Calculated properties

r²SCAN gives In4GaAs5 in I-4 (remark: doubtful: the gap is so narrow that the bands may be inverted) a directionally averaged hole effective mass (harmonic mean) of 0.042 m₀.

GLLB-SC gives monoclinic BiBrMgS2 in C2/m a directionally averaged hole effective mass (harmonic mean) of 1.553 m₀.